Relaxed structures from a DFT study of CH3CH2O adsorbed on Ru(0001) precovered with 2.9 tmm per nm²

They can include metastable forms and reference structures, such as a clean host or a free molecule. Learned potentials proposed many of the starting structures, and made any amorphous part.

A slab (C14H23ORu64), relaxed in rev-vdW-DF2 with the first 32 atoms held:
102
Lattice="10.8425 0 0 -5.4212 9.3898 0 0 0 25" pbc="T T F"
Ru 0 1.565 6
Ru 2.711 1.565 6
Ru 5.421 1.565 6
Ru 8.132 1.565 6
Ru -1.355 3.912 6
Ru 1.355 3.912 6
Ru 4.066 3.912 6
Ru 6.777 3.912 6
Ru -2.711 6.26 6
Ru 0 6.26 6
Ru 2.711 6.26 6
Ru 5.421 6.26 6
Ru -4.066 8.607 6
Ru -1.355 8.607 6
Ru 1.355 8.607 6
Ru 4.066 8.607 6
Ru 1.355 0.783 8.138
Ru 4.066 0.783 8.138
Ru 6.777 0.783 8.138
Ru 9.487 0.783 8.138
Ru 0 3.13 8.138
Ru 2.711 3.13 8.138
Ru 5.421 3.13 8.138
Ru 8.132 3.13 8.138
Ru -1.355 5.477 8.138
Ru 1.355 5.477 8.138
Ru 4.066 5.477 8.138
Ru 6.777 5.477 8.138
Ru -2.711 7.825 8.138
Ru 0 7.825 8.138
Ru 2.711 7.825 8.138
Ru 5.421 7.825 8.138
Ru 5.428 6.25 10.248
Ru -0.01 1.571 10.255
Ru 2.721 1.567 10.262
Ru 5.438 1.558 10.258
Ru 8.142 1.562 10.268
Ru -1.353 3.908 10.271
Ru 1.353 3.907 10.267
Ru 4.067 3.913 10.288
Ru 6.796 3.908 10.266
Ru -2.694 6.247 10.275
Ru 2.718 6.25 10.279
Ru 0.004 6.255 10.252
Ru -4.07 8.601 10.261
Ru -1.339 8.604 10.257
Ru 1.362 8.614 10.269
Ru 4.08 8.618 10.275
Ru 1.415 0.734 12.326
Ru 4.074 0.779 12.289
Ru 0.059 3.103 12.349
Ru 2.694 3.148 12.317
Ru 5.388 3.121 12.335
Ru 4.093 5.491 12.326
Ru 6.762 5.502 12.32
Ru -2.694 7.825 12.284
Ru 2.721 7.845 12.3
Ru 5.412 7.77 12.307
Ru 9.541 0.749 12.382
Ru 6.784 0.783 12.374
Ru 8.138 3.149 12.371
Ru -1.335 5.468 12.372
Ru 1.38 5.498 12.358
Ru -0.002 7.843 12.354
O 5.53 6.32 13.95
C 0.874 2.607 14.32
C 1.928 0.352 14.438
C 0.734 1.148 14.414
C 10.222 0.58 14.467
C 6.635 1.045 14.514
C 6.563 2.483 14.487
H 1.92 2.93 14.535
C 5.258 3.097 14.486
C 7.766 3.278 14.492
C -1.163 5.541 14.532
C 1.376 5.755 14.499
C 0.042 6.325 14.496
C -0.057 7.758 14.507
H 2.85 0.844 14.772
H 7.609 4.315 14.796
H 2.141 6.478 14.801
H -3.564 8.696 14.754
H 4.773 8.94 14.84
H 5.706 0.609 14.884
H 4.447 2.459 14.86
H 5.19 4.119 14.853
H -1.061 4.536 14.937
H -2.03 6.075 14.943
H -0.995 8.167 14.905
H 0.83 8.232 14.921
H 7.525 0.611 14.984
H 9.51 1.207 15.02
H 8.622 2.824 15.002
H 0.195 3.185 14.964
H 1.501 4.801 15.015
C 5.76 6.43 15.364
H 6.341 7.347 15.559
H 6.387 5.579 15.685
H 3.84 7.309 15.876
H 3.892 5.531 16.002
C 4.47 6.453 16.159
H 4.701 6.539 17.232

A slab (C14H23ORu64), relaxed in rev-vdW-DF2 with the first 32 atoms held:
102
Lattice="10.8425 0 0 -5.4212 9.3898 0 0 0 25" pbc="T T F"
Ru 0 1.565 6
Ru 2.711 1.565 6
Ru 5.421 1.565 6
Ru 8.132 1.565 6
Ru -1.355 3.912 6
Ru 1.355 3.912 6
Ru 4.066 3.912 6
Ru 6.777 3.912 6
Ru -2.711 6.26 6
Ru 0 6.26 6
Ru 2.711 6.26 6
Ru 5.421 6.26 6
Ru -4.066 8.607 6
Ru -1.355 8.607 6
Ru 1.355 8.607 6
Ru 4.066 8.607 6
Ru 1.355 0.783 8.138
Ru 4.066 0.783 8.138
Ru 6.777 0.783 8.138
Ru 9.487 0.783 8.138
Ru 0 3.13 8.138
Ru 2.711 3.13 8.138
Ru 5.421 3.13 8.138
Ru 8.132 3.13 8.138
Ru -1.355 5.477 8.138
Ru 1.355 5.477 8.138
Ru 4.066 5.477 8.138
Ru 6.777 5.477 8.138
Ru -2.711 7.825 8.138
Ru 0 7.825 8.138
Ru 2.711 7.825 8.138
Ru 5.421 7.825 8.138
Ru 0.005 1.568 10.261
Ru 2.722 1.572 10.263
Ru 5.422 1.572 10.251
Ru 8.145 1.569 10.267
Ru -1.353 3.908 10.253
Ru 1.368 3.906 10.295
Ru 4.07 3.913 10.268
Ru 6.779 3.906 10.268
Ru 5.425 6.247 10.252
Ru -2.705 6.253 10.265
Ru 0 6.26 10.266
Ru 2.733 6.259 10.256
Ru -4.057 8.606 10.263
Ru -1.349 8.599 10.29
Ru 1.352 8.615 10.265
Ru 4.067 8.61 10.265
Ru 4.06 0.732 12.349
Ru 1.359 0.784 12.291
Ru 6.801 0.81 12.293
Ru 9.459 0.776 12.305
Ru 1.388 5.483 12.299
Ru 6.79 5.541 12.34
Ru -2.7 7.794 12.315
Ru 0.052 7.823 12.337
Ru 2.644 7.835 12.316
Ru 5.401 7.893 12.335
Ru 0.012 3.097 12.358
Ru 2.727 3.107 12.379
Ru 5.443 3.102 12.361
Ru 8.141 3.142 12.37
Ru -1.329 5.475 12.352
Ru 4.086 5.515 12.367
O 1.401 7.435 14.03
C 6.766 6.446 14.33
C 5.406 6.987 14.426
C 3.962 0.58 14.499
C 4.099 2.013 14.49
C 5.411 2.619 14.47
C 2.903 2.818 14.523
C -0.058 3.103 14.515
C 8.308 3.227 14.533
C -1.257 3.891 14.497
C -1.107 5.334 14.487
C 4.301 6.023 14.471
C 5.244 8.411 14.476
H -3.304 7.218 14.552
H 6.21 1.926 14.76
H -0.101 5.661 14.765
H 4.279 8.823 14.787
H -4.74 8.994 14.829
H 4.812 0.016 14.882
H 2.999 0.199 14.861
H -0.159 2.087 14.918
H 2.052 2.249 14.899
H 8.347 2.208 14.938
H 0.798 3.647 14.911
H 7.487 3.809 14.947
H 3.355 6.409 14.863
H 5.497 3.569 15.008
H 2.99 3.808 14.983
H 4.581 5.093 14.975
H 6.958 5.563 14.957
H -1.878 5.905 15.007
H 1.36 9.235 15.07
C 1.558 8.16 15.256
H 2.614 8.09 15.573
H -0.388 7.655 16.104
C 0.678 7.624 16.371
H 0.943 6.584 16.613
H 0.826 8.236 17.274

A slab (C14H23ORu64), relaxed in rev-vdW-DF2 with the first 32 atoms held:
102
Lattice="10.8425 0 0 -5.4212 9.3898 0 0 0 25" pbc="T T F"
Ru 0 1.565 6
Ru 2.711 1.565 6
Ru 5.421 1.565 6
Ru 8.132 1.565 6
Ru -1.355 3.912 6
Ru 1.355 3.912 6
Ru 4.066 3.912 6
Ru 6.777 3.912 6
Ru -2.711 6.26 6
Ru 0 6.26 6
Ru 2.711 6.26 6
Ru 5.421 6.26 6
Ru -4.066 8.607 6
Ru -1.355 8.607 6
Ru 1.355 8.607 6
Ru 4.066 8.607 6
Ru 1.355 0.783 8.138
Ru 4.066 0.783 8.138
Ru 6.777 0.783 8.138
Ru 9.487 0.783 8.138
Ru 0 3.13 8.138
Ru 2.711 3.13 8.138
Ru 5.421 3.13 8.138
Ru 8.132 3.13 8.138
Ru -1.355 5.477 8.138
Ru 1.355 5.477 8.138
Ru 4.066 5.477 8.138
Ru 6.777 5.477 8.138
Ru -2.711 7.825 8.138
Ru 0 7.825 8.138
Ru 2.711 7.825 8.138
Ru 5.421 7.825 8.138
Ru 8.147 1.559 10.249
Ru 0.012 1.566 10.263
Ru 2.716 1.567 10.274
Ru 5.421 1.569 10.263
Ru -1.342 3.924 10.268
Ru 1.357 3.922 10.273
Ru 4.064 3.92 10.264
Ru 6.776 3.921 10.275
Ru -2.705 6.256 10.252
Ru 0.007 6.255 10.268
Ru 2.713 6.265 10.267
Ru 5.415 6.258 10.268
Ru -4.061 8.601 10.27
Ru -1.348 8.6 10.262
Ru 1.367 8.595 10.255
Ru 4.057 8.61 10.275
Ru 1.366 0.756 12.293
Ru 4.061 0.754 12.317
Ru 9.55 0.826 12.329
Ru 6.792 0.863 12.329
Ru -0.019 3.084 12.339
Ru 2.72 3.09 12.344
Ru 5.413 3.135 12.299
Ru 8.135 3.142 12.282
Ru 5.399 7.846 12.303
Ru -0.01 7.892 12.332
Ru -1.359 5.508 12.365
Ru 1.329 5.463 12.365
Ru 4.056 5.483 12.374
Ru 6.751 5.474 12.354
Ru -2.749 7.83 12.363
Ru 2.703 7.883 12.385
O -0.897 2.029 14.079
C -0.059 8.857 14.289
C 6.716 0.021 14.414
H 4.583 0.245 14.488
C 6.872 1.441 14.468
C 2.78 3.005 14.499
C 2.658 4.442 14.485
C 1.361 5.07 14.482
C 3.867 5.227 14.515
C 6.822 5.487 14.51
C -1.551 5.642 14.519
C -2.836 6.297 14.499
C -3.015 7.739 14.513
C 2.415 8.463 14.472
H 7.836 1.858 14.77
H 6 2.023 14.795
H 0.545 4.4 14.754
H -4.023 8.045 14.825
H 1.929 2.457 14.901
H 3.738 2.622 14.87
H 6.944 4.471 14.907
H -1.583 4.617 14.908
H 4.707 4.645 14.896
H 5.96 6.011 14.915
H -0.732 6.223 14.936
H -0.271 7.991 14.933
H 3.334 8.883 14.89
H 0.73 1.122 15.033
H 1.3 6.03 15.002
H 3.791 6.218 14.975
H 2.158 7.532 14.988
H -2.248 8.325 15.021
C -0.312 1.438 15.244
H 9.985 0.508 15.478
H 0.22 3.261 16.334
C -0.385 2.353 16.454
H -1.428 2.652 16.644
H -0.018 1.814 17.341

A slab (C14H23ORu64), relaxed in rev-vdW-DF2 with the first 32 atoms held:
102
Lattice="10.8425 0 0 -5.4212 9.3898 0 0 0 25" pbc="T T F"
Ru 0 1.565 6
Ru 2.711 1.565 6
Ru 5.421 1.565 6
Ru 8.132 1.565 6
Ru -1.355 3.912 6
Ru 1.355 3.912 6
Ru 4.066 3.912 6
Ru 6.777 3.912 6
Ru -2.711 6.26 6
Ru 0 6.26 6
Ru 2.711 6.26 6
Ru 5.421 6.26 6
Ru -4.066 8.607 6
Ru -1.355 8.607 6
Ru 1.355 8.607 6
Ru 4.066 8.607 6
Ru 1.355 0.783 8.138
Ru 4.066 0.783 8.138
Ru 6.777 0.783 8.138
Ru 9.487 0.783 8.138
Ru 0 3.13 8.138
Ru 2.711 3.13 8.138
Ru 5.421 3.13 8.138
Ru 8.132 3.13 8.138
Ru -1.355 5.477 8.138
Ru 1.355 5.477 8.138
Ru 4.066 5.477 8.138
Ru 6.777 5.477 8.138
Ru -2.711 7.825 8.138
Ru 0 7.825 8.138
Ru 2.711 7.825 8.138
Ru 5.421 7.825 8.138
Ru 1.352 8.606 10.25
Ru 0.003 1.569 10.259
Ru 2.72 1.575 10.261
Ru 5.429 1.573 10.266
Ru 8.136 1.575 10.282
Ru -1.355 3.91 10.254
Ru 1.369 3.905 10.268
Ru 4.072 3.915 10.267
Ru 6.778 3.908 10.273
Ru 5.425 6.243 10.255
Ru -2.707 6.251 10.267
Ru -0.002 6.259 10.271
Ru 2.733 6.258 10.273
Ru -4.054 8.61 10.26
Ru -1.351 8.599 10.286
Ru 4.061 8.605 10.261
Ru 4.049 0.749 12.339
Ru 1.36 0.79 12.29
Ru 6.791 0.763 12.314
Ru 9.486 0.787 12.296
Ru 1.381 5.462 12.293
Ru 6.788 5.544 12.345
Ru -2.7 7.793 12.318
Ru 0.042 7.832 12.322
Ru 2.658 7.835 12.311
Ru 5.411 7.9 12.321
Ru 0.015 3.11 12.352
Ru 2.721 3.131 12.375
Ru 5.444 3.122 12.368
Ru 8.139 3.155 12.373
Ru -1.317 5.486 12.363
Ru 4.076 5.534 12.383
O 1.328 8.389 13.974
C 6.792 6.537 14.302
C 5.443 7.106 14.408
C 5.296 8.533 14.437
C 3.975 0.673 14.489
C 4.09 2.111 14.488
C 5.39 2.733 14.489
C 2.884 2.894 14.521
C -0.081 3.12 14.508
C 8.289 3.281 14.535
C -1.269 3.928 14.5
C -1.091 5.369 14.506
C 4.303 6.181 14.467
H -3.261 7.3 14.512
H 4.332 8.95 14.744
H 6.195 2.056 14.788
H -0.081 5.663 14.815
H -4.681 9.12 14.774
H 4.844 0.134 14.86
H 3.026 0.281 14.875
H -0.2 2.106 14.91
H 2.042 2.311 14.898
H 8.314 2.264 14.944
H 0.777 3.648 14.917
H 7.473 3.876 14.94
H 6.982 5.663 14.943
H 3.394 6.644 14.865
H 5.45 3.698 15.004
H 2.956 3.886 14.979
H 4.527 5.255 15.011
H -1.854 5.956 15.02
C 1.193 7.954 15.336
H 1.622 6.94 15.431
H 0.117 7.861 15.567
H 2.937 8.977 16.143
H 6.843 0.528 16.227
C 1.854 8.91 16.311
H 1.693 8.554 17.34
